DFT results

Formula & Case & Theory & Remark & d(Si–H) in the adsorbate [angstrom] & d(Si–Cl) in the adsorbate [angstrom] \\
\hline
SiH$_3$Cl on the Si-terminated (111) facet of TiSi$_2$ (C54 structure) after preadsorption of 4.4 CH$_3$CH(CH$_3$)O per nm² & 1.36 nm² surface supercell & rev-vdW-DF2 & the surface itself rearranges; the layer rearranges into a lower form than its reference; an adsorbed state may be short-lived; the search may have missed a lower arrangement of the layer & 1.49 & 2.07 \\